## hydroxylated wurtzite ZnO(0001), with 5.6 bridging OH per nm², recoil ejection of Zn from the surface, kick along the outward normal to the Zn atom, which has 4 Zn-O bonds to the surface and lies 2.37 Å below the highest atom, 1.08 nm² cell at 0 K, one trajectory after a recoil of 12.24 eV
r2SCAN molecular dynamics results
ΔE_pot(t = 8.8 fs): 0.92 eV
ΔE_pot(t = 17.8 fs): 2.68 eV
ΔE_pot(t = 28.23 fs): 4.20 eV
ΔE_pot(t = 41.73 fs): 6.36 eV
ΔE_pot(t = 56.73 fs): 7.43 eV
ΔE_pot(t = 73.23 fs): 8.08 eV

## monoclinic HfO₂(1̄11), initially bare, with O replaced by 2 Cl at 5.3 per nm², recoil ejection of HfCl3 from the surface, COM kick to HfCl₃ along the outward normal, E_recoil = 1.694 eV, 3 Hf-Cl bonds to slab, group's Hf at depth 1.59 Å from topmost atom, A_cell = 1.31 nm², T = 0 K, one run
r2SCAN molecular dynamics results
remark: may be off, as the trajectory didn't conserve energy well
ΔE_pot(t = 53.04 fs): 0.58 eV
ΔE_pot(t = 155.04 fs): 1.11 eV
ΔE_pot(t = 371.03 fs): 1.17 eV
ΔE_pot(t = 572.03 fs): 1.10 eV

## silicon (100) (clean p(2×2) buckled-dimer starting surface, added fluorine coverage 13.5 nm⁻²), one impact of a neutral 50 eV Ar atom, incident along the surface normal, impact point 0.1 Å from the centre of the widest gap among the topmost atoms, path 1.44 Å from F at 0.5 Å below the top and 0.89 Å from Si at 3.5 Å below the top, substrate at 0 K, depths relative to the highest host atom, positive downward
r2SCAN molecular dynamics results
remark: one trajectory, not a mean
ΔE_pot(t = 26.8 fs): 4.71 eV
ΔE_pot(t = 31.4 fs): 7.90 eV
ΔE_pot(t = 39 fs): 24.05 eV
ΔE_pot(t = 95.3 fs): 23.95 eV
ΔE_pot(t = 221.3 fs): 18.71 eV
ΔE_pot(t = 347.3 fs): 16.38 eV